Calculated properties

1. gaseous CF3COF, name: trifluoroacetyl fluoride: G0W0@ωB97X-D3(BJ)//ωB97X-D3(BJ) binding energy of occupied level 7 (counted from the highest, with levels of like energy grouped) 18.5 eV, binding energy of occupied level 8 (counted from the highest, with levels of like energy grouped) 18.8 eV
2. gaseous LaCl3(PMe3), name: trichloro(trimethylphosphine)lanthanum: G0W0@ωB97X-D3(BJ)//ωB97X-D3(BJ) (remark: not checked against measurements) binding energy of occupied level 7 (counted from the highest, with levels of like energy grouped) 14.9 eV, binding energy of occupied level 8 (counted from the highest, with levels of like energy grouped) 15.6 eV, binding energy of occupied level 9 (counted from the highest, with levels of like energy grouped) 15.9 eV, binding energy of occupied level 10 (counted from the highest, with levels of like energy grouped) 18.4 eV, binding energy of occupied level 11 (counted from the highest, with levels of like energy grouped) 22.6 eV, binding energy of occupied level 12 (counted from the highest, with levels of like energy grouped) 23.2 eV
3. gaseous Ir(hfac)(C2H4)2, name: bis(ethylene)(hexafluoroacetylacetonato)iridium: G0W0@ωB97X-D3(BJ)//ωB97X-D3(BJ) (remark: not checked against measurements) binding energy of occupied level 7 (counted from the highest, with levels of like energy grouped) 11.4 eV, binding energy of occupied level 8 (counted from the highest, with levels of like energy grouped) 12.1 eV, binding energy of occupied level 9 (counted from the highest, with levels of like energy grouped) 12.6 eV, binding energy of occupied level 10 (counted from the highest, with levels of like energy grouped) 12.7 eV, binding energy of occupied level 11 (counted from the highest, with levels of like energy grouped) 13.4 eV, binding energy of occupied level 12 (counted from the highest, with levels of like energy grouped) 14.4 eV
4. gaseous Os(OH), name: hydroxoosmium: G0W0@ωB97X-D3(BJ)//ωB97X-D3(BJ) (remark: not checked against measurements) binding energy of occupied level 7 (counted from the highest, with levels of like energy grouped) 13.3 eV, binding energy of occupied level 8 (counted from the highest, with levels of like energy grouped) 13.6 eV, binding energy of occupied level 9 (counted from the highest, with levels of like energy grouped) 13.9 eV, binding energy of occupied level 10 (counted from the highest, with levels of like energy grouped) 17.1 eV, binding energy of occupied level 11 (counted from the highest, with levels of like energy grouped) 17.5 eV, binding energy of occupied level 12 (counted from the highest, with levels of like energy grouped) 30.9 eV